an optimally tuned hybrid (PBE-based) gives GaSe2 in P-1, no. 2 a tuned percentage of short-range HF exchange of 31.5 % and a spatial spread of the Wannier orbital on which the hybrid functional is tuned of 2.14 Å². r2SCAN gives BaZnO2 in P3121 a net spin moment of 0.00 μ_B/atom.